Calculated properties

According to MS-B86bl, TaW2VP4 [C2] has a density of states within about 0.2 eV of the Fermi level of 0.459 states/eV per atom.
According to DFT (LDA), C40 VSi2 [#180] (+1% biaxial strain in the (11-20) plane) has a density of states within about 0.2 eV of the Fermi level of 0.600 states/eV per atom, an energy relative to the unstrained cell of 3.712 meV/atom and a mean in-plane stress, positive in tension of 4.730 GPa.
According to BEEF-vdW, FeCoAl2 [Fm-3m] (at 10 GPa) has a density of states within about 0.2 eV of the Fermi level of 0.841 states/eV per atom and a mean Fermi velocity of 3.110 10⁵ m/s.
At the r2SCAN+SOC level, NbPd2 [#71] (at 6 GPa) shows a density of states within about 0.2 eV of the Fermi level of 0.572 states/eV per atom and a mean Fermi velocity of 5.869 10⁵ m/s.
According to rVV10, NbWS2Te2 [P-6m2] (on the lattice of TiWS2Te2) has a density of states within about 0.2 eV of the Fermi level of 0.832 states/eV per atom.
At the DFT (r2SCAN) level, YCuZn5 [#123] shows a density of states within about 0.2 eV of the Fermi level of 0.465 states/eV per atom.
At the DFT (r2SCAN) level, YTa2Ru3 [#123] shows a density of states within about 0.2 eV of the Fermi level of 0.675 states/eV per atom, a Drude plasma energy (mean over directions) of 3.464 eV, a Drude plasma energy (in the basal plane) of 3.267 eV, a Drude plasma energy (along c) of 3.828 eV, a resistivity times mean free path, ρλ (mean over directions) of 15.06 10⁻¹⁶ Ω m² and a resistivity times mean free path, ρλ (in the basal plane) of 20.45 10⁻¹⁶ Ω m².
At the optB88-vdW level, SrCuGaN [#129] (remark: doubtful) shows a density of states within about 0.2 eV of the Fermi level of 0.294 states/eV per atom.
At the WC level, AlPdAu6 [#139] shows a density of states within about 0.2 eV of the Fermi level of 0.294 states/eV per atom.
At the LAK level, BaIrRhO6 [#149] (-0.5% uniaxial strain along [0001]) shows a density of states within about 0.2 eV of the Fermi level of 0.374 states/eV per atom.
At the MS-PBEl level, Nb3Cu2 [#139] (at 4 GPa) shows a density of states within about 0.2 eV of the Fermi level of 0.602 states/eV per atom.
According to hybrid DFT (HSE06), YCd2 [P6/mmm] has a density of states within about 0.2 eV of the Fermi level of 0.556 states/eV per atom and a mean Fermi velocity of 6.391 10⁵ m/s.